Calculations on Sn$_\text{Si}$ in 3C-SiC (zero net charge) with r²SCAN + T-matrix (remark: not checked against measurements) yield a lowest resonant phonon-scattering frequency (sharp or broad, from the scattering phase shifts) of 4.8 THz.